{"compound": "Pd substituting for Co at the CoSi2(001)/Si0.5Ge0.5(001) interface", "system": "1.62×10¹⁴ per cm²", "method": "HSE06", "remark": "an idealized interface; the same calculation in r2SCAN failed its lab check", "Schottky barrier height for electrons, φBn [eV]": 0.43, "p-type Schottky barrier height [eV]": 0.50}
{"compound": "K(110)/orthorhombic perovskite-structured NaTaO3(120) interface", "method": "r2SCAN+rVV10 with HSE06 band edges", "n-type Schottky barrier height [eV]": -0.43}